First-principles data

Within HSE06, a N atom occupying an O lattice site adjacent to the H interstitial in ZnO (zinc oxide) (charge +1, spin 1/2, about Cs symmetry, nucleus: Zn with 3 O at 1.89 to 1.91 Å, 1 H at 2.17 Å and 1 N at 2.30 Å, 2.3 Å from the atom with the most spin) is found to have a ⁶⁷Zn electric quadrupole coupling e²qQ/h of 55.4 MHz, an EFG asymmetry parameter η of 0.05, a local spin population from Voronoi analysis of 0.037 electrons, a s-orbital spin population in the atom's PAW sphere of -0.008 electrons, a PAW-sphere p spin population of the atom of 0.012 electrons and a d-orbital spin population in the atom's PAW sphere of 0.029 electrons.